First-principles data

With r2SCAN+U, we obtain for Na2Li2MoO4 in P-1 a separation of the two highest valence bands in the VBM spin channel of 0.36 eV.
Calculations on SnAg<sub>3</sub>Ca<sub>4</sub> in #25 with DFT-r2SCAN yield an imaginary part of the dielectric constant due to interband transitions at 0.5 eV of 59, an imaginary part of the dielectric constant due to interband transitions at 0.75 eV of 38, an imaginary part of the dielectric constant due to interband transitions at 1 eV of 32, an imaginary part of the dielectric constant due to interband transitions at 1.25 eV of 20, an imaginary part of the dielectric constant due to interband transitions at 1.5 eV of 16 and an imaginary part of the dielectric constant due to interband transitions at 2 eV of 12.